First-principles data

We ran r2SCAN ΔSCF on r2SCAN+rVV10 geometries on a surface Mo atom (bonded to O and 10 Mo, and to O and C of the adsorbate; 1.1 Å below the adsorbate-free surface's top heavy atom; one of 2 alike) beside intact adsorbed tricarbonyl(2,3-dimethylbutadiene)ruthenium on O(2×1)/Mo(110) with threefold-hollow adsorption at θ_O = 0.5 (at a coverage of 0.89/nm²) (remark: its lab check passed, but had no case like this; at best metastable, as a reacted form is lower) and found that its Mo 3d5/2 core-electron binding energy (CEBE) from E_F on a scale anchored to one measured line is 228.13 eV, its ΔE_B(Mo 3d5/2) relative to the substrate line is 0.24 eV, its initial-state Mo 3d5/2 chemical shift referenced to the substrate signal is 0.35 eV and its Mo 3d5/2 final-state shift vs. the substrate line is -0.11 eV.